Simulation summary

Within DFT-LDA, lanthanum lutetium aluminum oxide (LaLuAl₂O₆) (I4̄2m, No. 121) (remark: doubtful: it includes the strain energy of another functional's geometry) is found to have an E_mix (ref. LaAlO₃ and LuAlO₃, both I4/mcm) of 11.80 meV/atom.